Computed values

Calculations on the etch step (*Si)2(*SiH)SiF + HCl(g) → (*Si)(*SiH)SiClF + *SiH (HCl breaking the Si-Si back bond) on H-terminated Si(100)-(2×1), one H per dimer atom (in-plane supercell area: 1.18 nm2) with r2SCAN+rVV10 (remark: not checked against measurements) yield an E$_{ads}$ before reaction (negative = bound) of -0.26 eV and a reaction energy from the separated reactants to the product of -0.46 eV.
With ωB97M-V//r2SCAN+rVV10 with a CCSD(T) cluster correction, we obtain for the reaction O-AlMe2* + H2O → O-AlMe(OH)* + CH4 (co-reactant's ligand exchange; following O-H* + AlMe3 → O-AlMe2* + CH4; the grafted Al is bonded to one O and one OH of the surface) on OH-terminated α-cristobalite SiO$_{2}$(101), 4.9 single SiOH/nm² (1.63 nm² simulation cell) (remark: not checked against measurements) an E$_{ads}$ before reaction (negative = bound) of -0.89 eV, a reaction energy ΔE, separated reactants → separated products of -1.51 eV and a reaction energy ΔE, separated reactants → adsorbed products (before desorption) of -1.12 eV.
With HSE06-D3(BJ)//r2SCAN+rVV10 with a CCSD(T) cluster correction, we obtain for the etch step (*Si)2Ge(OH)2 + H2O(g) → (*Si)Ge(OH)3 + *SiH (H2O breaking the Ge-Si back bond; once the site has reacted with 1 H2O) on Si$_{0.5}$Ge$_{0.5}$(100)-(2×1):H (one H per dimer atom) (reacting Ge: initial d(Ge-O) = 1.79, 1.80 Å, d(Ge-Si) = 2.40, 2.41 Å, 2.41 Å bond broken, 1.22 nm² supercell) (remark: not checked against measurements; one random arrangement of the alloy) an adsorption energy E$_{ads}$ before reaction (negative = exothermic) of -0.45 eV and a reaction energy from separated reactants to product of -0.02 eV.
Calculations on the ligand transfer F* + Ga(CH3)3 → CH3* + GaF(CH3)2, which hands CH3 to a top Hf atom (originally bonded to 5 F and 3 O) on fluorinated m-HfO$_{2}$(-111) with 18.3 F/nm² (in-plane supercell area: 1.31 nm2) with rev-vdW-DF2//r2SCAN+rVV10 (remark: not checked against measurements; the starting site has a lower form; the surface is metastable, as it has a lower form) yield an E$_{ads}$ before reaction (negative = bound) of -0.42 eV, an overall reaction energy, separated reactants to separated products of 0.96 eV, a reaction energy before product desorption, relative to the separated reactants of 0.15 eV and an E$_{des}$(product) of 0.81 eV.